compound	space group	system	functional	surface energy γ [J/m²]
Al2Ga3As5	I-4m2	(100) face, thickness t = 8.0 Å	PBEsol	0.74